{"compound": "CuAl", "space_group": "C2/m", "system": "H interstitial defect complexed with a Cu monovacancy, V_Cu(4i) whose nearest neighbor is Al at 2.38 Å, β = 125°", "method": "RPBE", "remark": "not checked against measurements", "formation energy above that of the most favorable H site, at the Cu-rich extreme where the formation energy of a native defect falls to zero [eV]": 0.22, "formation energy above that of the most favorable H site, at the Al-rich extreme where the formation energy of a native defect falls to zero [eV]": 0.03, "relative formation energy of H (most stable site = 0) at chemical potentials midway between the two limits [eV]": 0.03}